With HSE06, we obtain for a vanadium substitutional on Al in AlN (charge -1, spin 3/2, about C1 symmetry, nucleus: N with 3 Al at 1.83 to 1.85 Å and 1 V at 2.07 Å, 2.07 Å from the atom with the most spin) a p-orbital spin population in the atom's PAW sphere of 0.009 electrons. Calculations on a Zr<sub>Al</sub>-Zr<sub>Al</sub> pair in alpha-Al<sub>2</sub>O<sub>3</sub> [R-3c] (charge -1, spin 1/2, about Ci symmetry, nucleus: Al with 6 O at 1.74 to 2.05 Å, 3.33 Å from the atom with the most spin, mean of 2 alike) with PBEsol on HSE06 geometries yield a ²⁷Al quadrupolar coupling constant of -9.80 MHz and a N↑ − N↓ in the atom's Voronoi cell of 0.003 electrons. With r²SCAN with a full core hole, we obtain for an O atom (of a hydroxyl; neighbours Ga at 1.86 Å (which has 5 O), In at 2.28 Å (5 O); H at 0.973 Å; 0.97 Å from the defect) at interstitial H (charge +1; as a hydroxyl; nearest metals Ga at 2.5 Å, In at 2.9 Å, In at 2.9 Å, Ga at 3.0 Å and Ga at 3.2 Å) in amorphous In-Ga oxide (In:Ga = 1:2) (1 eV broadening, energy scale calibrated to ZnO's measured peak) (remark: not checked against measurements; a learned potential made the glass; the structure isn't a minimum in HSE06) a σ<sub>peak</sub> (O K-edge absorption, 1st of 2 peaks) of 1.46 Mb and an O K-edge absorption cross section at the 2nd of 2 peaks of 0.71 Mb. With RPBE, we obtain for a 5-atom Mn cluster on bare β-Mo2N(001) (lowest form found, unreacted with the surface) (remark: the same calculation in r2SCAN+rVV10 missed its lab check; rests on an intact structure that is metastable against reacting with the surface) an E<sub>b</sub>/n relative to isolated adatoms (positive = attractive) of 0.41 eV, a reaction energy for cluster(N) → cluster(N−1) + isolated adatom, all adsorbed of 0.75 eV, a cluster binding energy per atom with respect to atoms in vacuum (> 0 if bound) of 2.67 eV and a fragmentation energy into adsorbed clusters of 3 and 2 atoms of 1.11 eV. Calculations on a Mg<sub>Zr</sub>-v<sub>O</sub> pair in monoclinic ZrO<sub>2</sub> [P2<sub>1</sub>/c] (charge -2, on the O site with 4 Zr at 2.15 to 2.27 Å) with r2SCAN (remark: the vacancy's electrons may be shared out unevenly) yield a Bader atomic charge at a single O site (distance to defect centre: 3.5 Å) of -1.38 e and a Bader atomic charge at a single O site (distance to defect centre: 4.3 Å) of -1.31 e. Calculations on the reaction Si-O + HCl → Si-Cl + H-O of one molecule with one Si-O bond in low-density amorphous form of SiO<sub>2</sub> (at one 1.64 Å bond picked for a low product, with the attacked Si bonded to 4 O, and the leaving O to 2 Si at an angle of 134° to the bond) with r²SCAN+rVV10 (remark: the glass is a bond-switching model) yield a zero-point contribution to the precursor-state energy (referenced to the gas-phase molecule and pristine glass) of 0.03 eV and a zero-point energy correction to the reaction energy (relative to the free gas and the empty glass) of 0.13 eV. With TASK, we obtain for N on C's site near the interface of SiO2 on the polar faces of 4H-SiC (3.9 Å into the 4H-SiC from interface 1, the Si face, (0001), of 4H-SiC against SiO2, at a site bonded to 4 Si) (remark: one site in one model; one charge is only metastable; a charge may be bound only by the small cell; the same calculation in HSE06 missed its lab check) a Fermi level above the 4H-SiC VBM at which charge states +1 and 0 have equal formation energy of 3.15 eV. With r²SCAN+rVV10, we obtain for GaN(10-10) carrying 6.1 × 10¹⁴ HCl cm⁻² on a termination of one NH<sub>2</sub> per top Ga and one H per top N (0.99 nm² cell) a Bader charge state (average net charge) of newly added H attached to 1 N of 0.45 e and a mean H-N bond length for added H bonded to 1 N of 1.042 angstrom. With PBE0-D3(BJ)/SMD//B3LYP-D4 with no outer waters, we obtain for the aqueous conversion of [TeF3(OH)] (seesaw, singlet) to [TeF3(OH)(H2O)2] (pentagonal pyramidal, singlet) (balanced by liquid water) (remark: not checked against measurements) a standard Gibbs free energy change at 25 °C of 25.5 kJ mol⁻¹. With harmonic transition-state theory on RPBE//rev-vdW-DF2, we obtain for the surface reaction CH<sub>4</sub>_ads → CH<sub>3</sub>_ads + H_ads on single-crystal Rh(100) (remark: the reactant is unbound in this method, so this means little) a 200 °C forward rate constant, log10(k/s⁻¹) of 4.3, a 300 °C forward rate constant, log10(k/s⁻¹) of 5.4 and a 400 °C forward rate constant, log10(k/s⁻¹) of 6.3. Calculations on the splitting of adsorbed O<sub>2</sub> into 2 adsorbed oxygen atoms on the iridium (211) surface carrying 1.6 cyclopentadienyl groups per square nanometer (1.82 nm² cell) with RPBE//rev-vdW-DF2 yield an E<sub>a</sub> from the adsorbed reactant of 0.01 eV and an E<sub>a</sub> of the reverse step, with the products adsorbed apart as the reference of 2.51 eV. Calculations on In-doped Σ13 (510)[001] symmetric tilt grain boundary in bcc Mo (substituting for Mo 2.2 Å from the boundary plane, one solute atom per 0.76 nm²) with r2SCAN (remark: this method missed its lab check) yield an E<sub>seg</sub> vs. substitutional solute in bulk Mo (E<sub>seg</sub> < 0: segregation favored) of -0.63 eV.